We ran HSE06 hybrid DFT on NaTaSe2 (space group P63/mmc) and found that its calculated least direct gap is 1.60 eV.
When monoclinic NiTm2SiO6 (space group P2_1/c, no. 14) is calculated with DFT (PBE), the volume is 10.3 Å³ per atom.
We ran DFT (PBE) on orthorhombic Cd3Cs2Te4 (space group Ibam, no. 72) and found that its calculated band gap is 1.58 eV. In the lab, it shows a band gap of 2.45 eV (single crystal, direct, undoped).
When MnFe4Al3 (space group P4/mmm) is calculated with DFT (PBEsol), the formation energy is -0.26 eV per atom.
We ran r2SCAN meta-GGA on orthorhombic ordered Hf0.5Zr0.5B4 (space group Amm2, no. 38) and found that its density is 6.75 g/cm³, its cohesive energy is 6.66 eV/atom and its states at Fermi level is 0.039 per eV per atom.
We ran r2SCAN meta-GGA on KAu2F7 (space group C2/c) and found that its density is 5.57 g/cm³, its energy above competing phases is 56 meV/atom and its cohesive energy is 2.97 eV/atom.
We ran HSE06 hybrid DFT on tetragonal AlMgLiF6 (space group P4_2nm, no. 102) and found that its calculated least direct gap is 10.09 eV.
When KHg2(SO3)Cl3 (space group Cmc21) is calculated with r²SCAN+rVV10, the formation energy is -1.28 eV per atom.
We ran r²SCAN+U fit to orders on KMn4NCl6 (space group Pma2) (transition: Néel) and found that its mean-field Néel temperature by the fit to orders is 323 K, its Curie-Weiss temperature by the fit to orders is -756 K, its magnon bandwidth by the fit to orders is 38 meV and its magnon speed by the fit to orders is 9.9 km/s.
When rhombohedral Zr2ScCS2 (space group R-3m, no. 166) is calculated with r2SCAN meta-GGA, the bulk modulus is 146 GPa.
We ran r2SCAN meta-GGA on monoclinic ordered SmMg2.5Cd0.5Ni (space group C2/m, no. 12) and found that its formation energy is -0.20 eV per atom.
When NdFeRh3B (space group P6/mmm) is calculated with r2SCAN meta-GGA, the density is 9.47 g/cm³, the energy above competing phases is 33 meV/atom and the states at Fermi level is 0.60 per eV per atom.
We ran DFT (PBE) on hexagonal SrGe2 (space group P6/mmm, no. 191) and found that its net magnetic moment is 0.00 μB per atom.
We ran r2SCAN meta-GGA on tetragonal IrOsSc2 (space group P4/mmm, no. 123) and found that its volume is 16.5 Å³ per atom.
When cubic Au3Gd3Sb4 (space group I-43d, no. 220) is calculated with r²SCAN+rVV10, the calculated least direct gap is 0.76 eV.
When SrPd2Al2 (space group I4/mmm) is calculated with r2SCAN meta-GGA, the net magnetic moment is 0.00 μB per atom.